With rev-vdW-DF2, we obtain for the dissociation of adsorbed CH3CH2CH3 into adsorbed CH3CH2CH2 and H on Cu(111) (remark: not checked against measurements) a reaction energy (each species adsorbed separately) of 0.94 eV.